Computed values

α-quartz GeO<sub>2</sub>, Mg<sub>Ge</sub>, charge -1, spin 1/2, about C2 symmetry, nucleus: Ge with 4 O at 1.73 to 1.74 Å, 4.43 Å from the atom with the most spin, mean of 2 alike by DD-PBE0 on HSE06 geometries -> ⁷³Ge NQCC (eQV_zz/h) 9.48 MHz, site spin magnetisation (Voronoi-cell integration) 0.000 electrons